## RhPd₂Cu₉ [P4/mmm, tetragonal], neutral vacancy on the rhodium sublattice, 48-atom host supercell, chemical potentials taken from the elemental phases
WC results
remark: doubtful: it includes the strain energy of another functional's geometry
defect formation energy: 1.3 eV

## Mo4Co3 [Cmmm], neutral C interstitial, 28-atom cell, Co-rich
OFR2 results
remark: doubtful: it includes the strain energy of another functional's geometry
defect formation energy: 0.7 eV